{"compound": "Zn9Cu2Sr", "space_group": "I41/amd, #141", "method": "r2SCAN meta-GGA", "formation energy from the elements [eV per atom]": -0.22}